The (110) facet of B2 AlRh (Pm-3m) (12.7-Å-thick slab) was studied in r2SCAN, where its specific surface energy equals 1.99 J m-2.
The (11-20) facet of trigonal AlBN2 (P3m1) (7.1-Å-thick slab) was studied in PBEsol, where its specific surface energy equals 1.22 J m-2.
The (11-20) facet of rhombohedral ordered Ga0.5In0.5As0.5Sb0.5 (R3m) (8.8-Å-thick slab) was studied in PBE, where its specific surface energy equals 0.29 J m-2.
Within revPBE, the (11-20) facet of trigonal B2PSb (P3m1) (6.9-Å-thick slab) (remark: doubtful: it includes the strain energy of another functional's geometry) is found to have a specific surface energy of 0.67 J m-2.